* splitting of adsorbed SiH2I2 into adsorbed SiH2I and one iodine adatom on Si-terminated NiSi2(111) with silicon predeposited at an areal density of 15.6 atoms/nm², 1.15 nm² of surface per periodic cell: rev-vdW-DF2 Si-I distance in the transition state (breaking bond) 2.56 Å, magnitude of the transition state's imaginary frequency (rigid slab) 89 cm-1, net Bader charge on the adsorbate in the transition state -0.14 e, zero-point correction to the forward barrier -0.02 eV